DFT results

r2SCAN run on amorphous In-Ga oxide (In:Ga = 1:2), Ga atom (bonded to 4 O; 2.50 Å from the defect) at interstitial H (charge -1; as a hydroxyl; nearest metals Ga at 2.4 Å, Ga at 2.5 Å, Ga at 2.7 Å, Ga at 2.8 Å and In at 3.2 Å) (remark: such values missed their lab check; a learned potential made the glass; it may ionize in a larger cell; metals trap two of the electrons, and in HSE06 such forms are almost never as stable as charge +1) finished: ⁷¹Ga quadrupole coupling C_Q (eQV_zz/h) = -14.8 MHz, quadrupolar asymmetry parameter η_Q = 0.52
LAK on r2SCAN geometries run on amorphous In-Ga oxide (In:Ga = 1:5), Ga atom (neighbours O at 1.86, 1.86 and 1.87 Å; H at 1.53 Å; nearest metal Ga at 2.94 Å; 1.53 Å from the defect) at an O vacancy holding one H (charge -1; as H on metal; the missing O was bonded to 3 Ga; nearest metals Ga at 1.8 Å, Ga at 1.8 Å, Ga at 2.0 Å, Ga at 3.3 Å and Ga at 3.6 Å) (remark: such values missed their lab check; a learned potential made the glass; metals trap two of the electrons, and in HSE06 such forms are almost never as stable as charge +1; the sign means little, as η is near 1) finished: ⁷¹Ga quadrupole coupling C_Q (eQV_zz/h) = 30.9 MHz, quadrupolar asymmetry parameter η_Q = 0.98
HSE06 on r2SCAN geometries run on amorphous In-Ga mixed oxide with a molar In-to-Ga ratio of 1:1, Ga atom (bonded to 5 O; 3.04 Å from the defect) at interstitial H (charge +1; as a hydroxyl; nearest metals Ga at 2.4 Å, In at 2.6 Å, In at 2.6 Å, In at 2.7 Å and In at 2.9 Å) (remark: such values missed their lab check; a learned potential made the glass) finished: ⁷¹Ga quadrupole coupling C_Q (eQV_zz/h) = -15.6 MHz
LAK on r2SCAN geometries run on amorphous In-Ga-Zn oxide (In:Ga:Zn = 2:3:1), Ga atom (bonded to 5 O at 1.85 to 2.29 Å), defect-free, quenched sample 8 (remark: such values missed their lab check; a learned potential made the glass) finished: ⁷¹Ga quadrupole coupling C_Q (eQV_zz/h) = 26.1 MHz
r2SCAN run on amorphous Ga-Zn mixed oxide with a molar Ga-to-Zn ratio of 2:1, Ga atom (bonded to 4 O; 3.35 Å from the defect) at interstitial H (charge -1; as a hydroxyl; nearest metals Zn at 2.3 Å, Ga at 2.4 Å, Ga at 2.5 Å, Zn at 2.6 Å and Ga at 3.3 Å) (remark: such values missed their lab check; a learned potential made the glass; it may ionize in a larger cell; metals trap two of the electrons) finished: ⁷¹Ga quadrupole coupling C_Q (eQV_zz/h) = -14.4 MHz, quadrupolar asymmetry parameter η_Q = 0.34
HSE06 on r2SCAN geometries run on amorphous Ga-Zn oxide (Ga:Zn = 5:1), Ga atom (bonded to 4 O; to 5 O without the defect; 2.64 Å from the defect) at an O vacancy holding two H (charge +2; as one H on metal and a hydroxyl; the missing O was bonded to 3 Ga; nearest metals Ga at 1.6 Å, Ga at 2.6 Å, Ga at 3.0 Å, Ga at 3.3 Å and Ga at 3.3 Å) (remark: such values missed their lab check; a learned potential made the glass) finished: ⁷¹Ga quadrupole coupling C_Q (eQV_zz/h) = 22.2 MHz
HSE06 on r2SCAN geometries run on amorphous mixed oxide of indium, gallium and zinc in the atomic proportions 1:2:1, Ga atom (bonded to 4 O; 3.87 Å from the defect) at an O vacancy holding one H (charge +1; as H on metal; the missing O was bonded to 1 In, 1 Ga and 1 Zn; nearest metals Ga at 1.8 Å, Zn at 2.3 Å, In at 2.6 Å, Ga at 3.2 Å and Zn at 3.3 Å) (remark: such values missed their lab check; a learned potential made the glass) finished: ⁷¹Ga quadrupole coupling C_Q (eQV_zz/h) = 22.8 MHz
r2SCAN run on amorphous mixed oxide of indium, gallium and zinc in the atomic proportions 1:4:1, Ga atom (bonded to 4 O; 3.06 Å from the defect) at an O vacancy (charge 0; the missing O was bonded to 3 Ga; nearest metals Ga at 2.2 Å, Ga at 2.3 Å, Ga at 2.3 Å, Zn at 2.8 Å and Ga at 3.1 Å) (remark: such values missed their lab check; a learned potential made the glass; includes a lasting rearrangement of the glass) finished: ⁷¹Ga quadrupole coupling C_Q (eQV_zz/h) = -15.4 MHz, quadrupolar asymmetry parameter η_Q = 0.31
LAK on r2SCAN geometries run on amorphous Ga-Zn oxide (Ga:Zn = 1:2), Ga atom (bonded to 4 O at 1.82 to 1.86 Å) (the lower in coupling of 2 such), defect-free, quenched sample 7 (remark: such values missed their lab check; a learned potential made the glass) finished: ⁷¹Ga quadrupole coupling C_Q (eQV_zz/h) = 9.0 MHz
r2SCAN run on amorphous Ga2O3, Ga atom (bonded to 5 O; 3.67 Å from the defect) at an O vacancy (charge 0; the missing O was bonded to 2 Ga; nearest metals Ga at 1.4 Å, Ga at 1.6 Å, Ga at 2.7 Å, Ga at 3.6 Å and Ga at 3.6 Å) (remark: such values missed their lab check; a learned potential made the glass) finished: ⁷¹Ga quadrupole coupling C_Q (eQV_zz/h) = 13.5 MHz, quadrupolar asymmetry parameter η_Q = 0.16
LAK on r2SCAN geometries run on amorphous mixed oxide of indium, gallium and zinc in the atomic proportions 3:2:1, Ga atom (bonded to 5 O; 3.69 Å from the defect) at interstitial H (charge -1; as a hydroxyl; nearest metals Ga at 2.4 Å, Ga at 2.5 Å, Zn at 2.5 Å, In at 2.7 Å and In at 2.7 Å) (remark: such values missed their lab check; a learned potential made the glass; it may ionize in a larger cell; metals trap two of the electrons, and in HSE06 such forms are almost never as stable as charge +1) finished: ⁷¹Ga quadrupole coupling C_Q (eQV_zz/h) = -5.2 MHz
r2SCAN run on InGaZnO4 (amorphous), Ga atom (bonded to 4 O; 3.91 Å from the defect) at interstitial H (charge +1; as a hydroxyl; nearest metals Ga at 2.5 Å, Ga at 2.5 Å, In at 2.8 Å, In at 2.8 Å and Ga at 3.2 Å) (remark: such values missed their lab check; a learned potential made the glass; includes a lasting rearrangement of the glass) finished: ⁷¹Ga quadrupole coupling C_Q (eQV_zz/h) = 13.3 MHz, quadrupolar asymmetry parameter η_Q = 0.41